Simulation summary

AuCu₂SbS₄ [I4̄2m, No. 121], [001] axis strained uniaxially by +2%; HSEsol (remark: doubtful); calculated direct band gap 0.486 eV
Ba₄CaTe₅ [I4/mmm, No. 139], ε_biax = +1.6% in the (110) plane; PBEsol+D3(BJ); calculated direct band gap 1.489 eV
Ca2AuSb [Fm-3m], on the lattice of Sr2AuSb; DFT-HSE06; calculated direct band gap 0.255 eV
In₂AlGaTe₄ [P1, No. 1]; DFT-HSE06; calculated direct band gap 0.598 eV
Ga₃Al₃TeSe₂S₃ [P31m, No. 157], ε_biax = -2% in the (0001) plane; r2SCAN+D3(BJ); calculated direct band gap 1.969 eV
GaBNAs [Pmc2₁, No. 26]; HSE12; calculated direct band gap 0.908 eV
chalcostibite copper antimony disulfide, ε_biax = +1.2% in the (100) plane; DFT-r2SCAN; calculated direct band gap 0.854 eV; vs observed: unstrained CuSbS2 (Pnma): smallest direct gap = 1.6 eV (300 K, optical absorption)
Sr₄GeTeI₂ [P2/m, No. 10], [100] axis strained uniaxially by -3%; DFT-HSE06; calculated direct band gap 0.751 eV; strain energy 4.236 meV per atom; uniaxial tensile stress (negative in compression) -1.145 GPa
ilmenite-type zinc metatitanate, (0001)-plane biaxial strain: +2.4%, cell clamped out of plane; HISS; calculated direct band gap 5.483 eV; vs observed: unstrained ZnTiO3 (R-3): band gap = 3.1 eV
8H-silicon carbide [P6₃mc, No. 186], ε_biax = -0.5% in the (0001) plane; PBEsol+D3; calculated direct band gap 2.738 eV; vs observed: unstrained SiC (3C, F-43m): smallest direct gap = 6.0 eV (298 K)
TlBiCl₆ [P312, No. 149], using the InBiCl₆ cell parameters; DFT (LDA); calculated direct band gap 2.284 eV
Mg₄Se₃Te [Cm, No. 8]; PBEsol+D3(BJ)-ATM; calculated direct band gap 1.920 eV
CdCN2 [R-3m], +1.6% biaxial strain in the (11-20) plane, other dimensions held; DFT (LDA); calculated direct band gap 2.319 eV
MgCdSe₂ [P4̄m2, No. 115], ε_biax = -1.5% in the (100) plane; DFT (LDA); calculated direct band gap 1.268 eV
SnHfSi₂O₈ [P2/m, No. 10], using the SnGeSi₂O₈ cell parameters; AM05; calculated direct band gap 2.041 eV
NaHClBr [Cm], -0.75% biaxial strain in the (100) plane; HISS+SOC; calculated direct band gap 6.266 eV